PbWSe4 (P2/m) (constrained to the SnWSe4 lattice) was studied in vdW-DF-cx, where its density of states within about 0.2 eV of the Fermi energy equals 0.336 states/eV per atom. InBP2 (P3m1) (+3% [0001] uniaxial strain) was studied in r2SCAN meta-GGA, where its density of states within about 0.2 eV of the Fermi energy equals 0.097 states/eV per atom, its ΔE vs. the undeformed cell equals 12.33 meV per atom and its uniaxial stress σ (positive in tension) equals 6.975 GPa. Within LAK, GeMoCSn (Pmm2) is found to have a density of states within about 0.2 eV of the Fermi energy of 0.428 states/eV per atom and a Fermi velocity averaged over the Fermi surface of 5.223 10⁵ m/s. LuNi2B2C (I4/mmm) (+3.6% biaxial strain in the (110) plane) was studied in optB88-vdW, where its density of states within about 0.2 eV of the Fermi energy equals 0.504 states/eV per atom, its ΔE vs. the undeformed cell equals 33.08 meV per atom and its average in-plane stress (σxx + σyy)/2 (tensile > 0) equals 13.30 GPa. ordered PbGe0.5Si2.5 (Cm) was studied in WC (remark: doubtful), where its density of states within about 0.2 eV of the Fermi energy equals 0.090 states/eV per atom. Within PW91, rock-salt ScN (Fm-3m) (+4.5% biaxial strain in the (001) plane, other dimensions held) is found to have a density of states within about 0.2 eV of the Fermi energy of 0.016 states/eV per atom. Within DFT-LDA, ZrV (Cmmm) is found to have a density of states within about 0.2 eV of the Fermi energy of 1.652 states/eV per atom, a Fermi velocity averaged over the Fermi surface of 3.719 10⁵ m/s and a max. atomic spin moment ms of 0.000 μB. VNbCN (P3m1) ((0001) biaxial strain, ε = -1.5%) was studied in SCAN, where its density of states within about 0.2 eV of the Fermi energy equals 0.462 states/eV per atom, its Fermi velocity averaged over the Fermi surface equals 3.689 10⁵ m/s, its ΔE vs. the undeformed cell equals 10.06 meV per atom and its average in-plane stress (σxx + σyy)/2 (tensile > 0) equals -11.02 GPa. TaHfSe4 (P-6m2) (constrained to the TaMoSe4 lattice) was studied in LDA (VWN), where its density of states within about 0.2 eV of the Fermi energy equals 0.539 states/eV per atom. Within GGA-PBEsol, WTi3Si2Ge2 (Pm) ((001) biaxial strain, ε = -3.6%) (remark: doubtful: the average over energy may be far from the value at the Fermi level itself, and can even change the other way) is found to have a density of states within about 0.2 eV of the Fermi energy of 0.473 states/eV per atom. Within r2SCAN+D3(BJ), In2O (Pn-3m) is found to have a density of states within about 0.2 eV of the Fermi energy of 0.413 states/eV per atom. Pt3TeSe5 (Cm) ((010) biaxial strain, ε = -1.6%) was studied in PBE+D3(BJ), where its density of states within about 0.2 eV of the Fermi energy equals 0.282 states/eV per atom, its ΔE vs. the undeformed cell equals 4.987 meV per atom and its average in-plane stress (σxx + σyy)/2 (tensile > 0) equals -2.486 GPa.